{"formula": "Y2FeGa6", "sg": "Fm-3m", "xc": "PBEsol", "lattice parameter a [Å]": 8.563, "theoretical density [g/cm³]": 6.898, "mean nearest-neighbour distance [Å]": 2.529, "mean nearest-neighbour (NN) distance of gallium for a coordination number of 5 [Å]": 2.624}
{"formula": "tetragonal strontium molybdate", "case": "As_Mo, 1 in 4", "xc": "r2SCAN", "lattice parameter a [Å]": 5.388, "length of lattice vector c [Å]": 12.03, "mean distance between the dopant and its 4 nearest neighbours [Å]": 1.705, "change in average atomic volume [%]": -0.788}
{"formula": "Ga2Ti2O7", "sg": "P21/c", "xc": "PBEsol", "lattice parameter a [Å]": 5.201, "length of lattice vector b [Å]": 9.784, "length of lattice vector c [Å]": 5.438}
{"formula": "Na2ScCrSe4", "sg": "P2/m", "case": "Cd_Cr, 1 in 4", "xc": "r2SCAN", "lattice parameter a [Å]": 6.653, "length of lattice vector b [Å]": 3.867, "length of lattice vector c [Å]": 7.290, "mean distance between the dopant and its 6 nearest neighbours [Å]": 2.816, "change in average atomic volume [%]": 1.928}
{"formula": "Mg6ZnO7", "sg": "I4/mmm", "case": "Ag_Mg (site 3 of 3), 8.33% Ag", "xc": "r2SCAN", "lattice parameter a [Å]": 2.984, "length of lattice vector c [Å]": 30.20, "mean distance between the dopant and its 6 nearest neighbours [Å]": 2.210, "change in average atomic volume [%]": 3.051}
{"formula": "ordered PtS0.6SeTe0.4", "sg": "P3m1", "xc": "r2SCAN+D3(BJ)", "lattice parameter a [Å]": 3.731, "length of lattice vector c [Å]": 26.30}
{"formula": "MnAl3", "sg": "I4/mmm", "case": "Zn_Al (site 1 of 2), 1 in 27", "xc": "PBEsol", "lattice parameter a [Å]": 3.746, "length of lattice vector c [Å]": 7.812, "mean distance between the dopant and its 12 nearest neighbours [Å]": 2.681, "change in average atomic volume [%]": -0.420}
{"formula": "La2Rh3NiAs4", "sg": "P-4m2", "case": "Ge_As (site 3 of 3), 6.25% Ge", "xc": "r2SCAN", "lattice parameter a [Å]": 4.353, "length of lattice vector c [Å]": 9.710, "change in average atomic volume [%]": 0.071}
{"formula": "PtNi4", "sg": "I4/m", "xc": "r2SCAN", "lattice parameter a [Å]": 5.677, "length of lattice vector c [Å]": 3.601}
{"formula": "AuCu2", "sg": "I4/mmm", "case": "Ag_Au, 6.25% Ag", "xc": "r2SCAN", "remark": "doubtful: the k-mesh, or the interpolation on it, may be too coarse", "lattice parameter a [Å]": 3.080, "length of lattice vector c [Å]": 8.549}
{"formula": "Ti3Ta", "sg": "Imm2", "xc": "r2SCAN", "lattice parameter a [Å]": 2.813, "length of lattice vector b [Å]": 9.429, "length of lattice vector c [Å]": 5.273, "theoretical density [g/cm³]": 7.708, "mean nearest-neighbour distance [Å]": 2.765, "minimum distance between any two atoms [Å]": 2.759}
{"formula": "Ca2TiPt3Si4", "sg": "C222", "case": "Pd_Pt (4-fold site), 1 in 9", "xc": "r2SCAN", "lattice parameter a [Å]": 5.821, "length of lattice vector b [Å]": 5.825, "length of lattice vector c [Å]": 10.50, "mean distance between the dopant and its 4 nearest neighbours [Å]": 2.562, "change in average atomic volume [%]": 0.287}
{"formula": "Cr3Si-type Nb3Pt", "case": "Mo_Pt, 1 in 8", "xc": "r2SCAN", "lattice parameter a [Å]": 5.177, "mean distance between the dopant and its 12 nearest neighbours [Å]": 2.881, "change in average atomic volume [%]": 0.351}
{"formula": "Ti5Ru4Al", "sg": "P4/mmm", "xc": "r2SCAN", "lattice parameter a [Å]": 3.083, "length of lattice vector c [Å]": 15.47}
{"formula": "In2GaPAs2", "sg": "P3m1", "xc": "r2SCAN", "lattice parameter a [Å]": 4.166, "length of lattice vector c [Å]": 20.48}
{"formula": "KCeSiS4", "sg": "P2_1", "case": "P_S (site 2 of 4), 12.5% P", "xc": "PBEsol", "lattice parameter a [Å]": 6.336, "length of lattice vector b [Å]": 6.470, "length of lattice vector c [Å]": 8.711, "avg. dopant–NN distance [Å]": 2.175, "change in average atomic volume [%]": -2.275}